Simulation summary

crystal; symmetry; system; method; result
rhombohedral MgZnTeSe; R3m; H in an interstitial position; the study of a defect (r2SCAN, against HSE06's band edges); defect formation energy for a midgap Fermi level, minimized over the allowed atomic chemical potentials 2.06 eV
trigonal Mn2Ga2Se5; P-3m1; -; r2SCAN+rVV10; "exfoliation energy normalised by in-plane area 16.3 meV/Å^2; exfoliation energy excluding the vdW contribution 2.9 meV/Å^2"
cubic Cd3S2Cl2; I213; -; r2SCAN+rVV10; "E_b (hydrogenic donor) 29.3 meV; a_B* of a hydrogen-like donor 19.7 Å; total (electronic + ionic) dielectric constant ε_0 for screening of a point charge 12.8"
rhombohedral CuZn6Be8InS16; R3m; -; r2SCAN; "theoretical density 3.48 g/cm³; signed distance to the hull of all other phases (positive above) 78 meV/atom; cohesive energy (E_coh) 3.88 eV per atom"
orthorhombic MoRuB8; Pmma; (001) face, slab: large; r2SCAN; "*H2O adsorption energy ΔE from r2SCAN -0.58 eV; *NH3 adsorption energy ΔE from r2SCAN -1.19 eV; r2SCAN adsorption energy difference (H2O minus NH3) 0.61 eV"
cubic NiRuSb6; Pn-3; (201) face, ISPIN = 1; r2SCAN; γ_surf 0.94 J m⁻²
triclinic Co3NiAlSi3; P1; (021) face; RPBE; RPBE-calculated carbon adsorption energy ΔE_C* 1.89 eV
trigonal Na3Li8CuAl12O24; P-3m1; -; HSE06; net magnetization 0.00 Bohr magnetons per atom